## rutile SnO2, Au substituting for Sn, ground-state structure at each charge state q
DFT-r2SCAN results
remark: not checked against measurements
relaxation volume in charge state +1 with the Fermi level at the valence band maximum: -3.1 Å^3
relaxation volume in charge state +1 with the Fermi level at the conduction band minimum: 5.4 Å^3
∂E^f/∂ε_biax, (001) plane, tensile ε > 0, q = +1, E_F = VBM: 73 meV/%
∂E_form/∂ε for [100] uniaxial loading with free lateral relaxation, tensile strain positive, charge +1, Fermi energy at the VBM: 15 meV/%